Computed values

reaction MoH2(cyclo[CCHCHCHCH])(Cp)* → MoH2(Cp)* + cyclo[CCHCHCHCH]* on Mo(110) by harmonic transition-state theory on rev-vdW-DF2 (remark: this method missed its lab check on barriers; an adsorbate's ring lies on the surface, and has nearly left its metal) => log10(k_1/s⁻¹), forward step, T = 200 °C 5.1, log10(k_1/s⁻¹), forward step, T = 300 °C 6.5, log10(k_1/s⁻¹), forward step, T = 400 °C 7.4
reaction Al(EtCp)Cl2* → Al(EtCp)Cl* + Cl* on Al-terminated NiAl(100) by harmonic transition-state theory on optB88-vdW//rev-vdW-DF2 (remark: the same calculation in rev-vdW-DF2 missed its lab check on barriers; an adsorbate's ring lies on the surface, and has nearly left its metal) => log10(k_1/s⁻¹), forward step, T = 200 °C 9.6, log10(k_1/s⁻¹), forward step, T = 300 °C 10.0, log10(k_1/s⁻¹), forward step, T = 400 °C 10.3, log10 of the reverse rate coefficient in s⁻¹ per surface site at 300 °C, for unit coverages of the reacting species 9.0